{"compound": "clean Ni(111)", "system": "ordered monolayer of the sulfonic acid C6H6O3S (R-SO3H → RSO3* + ½ H2, R = phenyl), molecules packed at 4.81 per nm², 2 to a cell", "method": "r²SCAN+rVV10 on rev-vdW-DF2 geometries", "remark": "not checked against measurements", "reaction energy per molecule relative to the uncoated surface and gas-phase molecules (negative = favorable) [eV]": -1.93, "substrate workfunction (WF) before SAM deposition [eV]": 5.03}